Calculated properties

Si dangling bond (backed by three O) with added Cl near the interface of SiO2 on Si0.75Ge0.25(001) strained to Si, 3.6 Å into the amorphous SiO2 from interface 2 / hybrid DFT (HSE06) (remark: one site in one model; shallow levels aren't counted; a lower structure may be missing) / equilibrium defect charge state across the full band gap of Si0.75Ge0.25: 0.00 e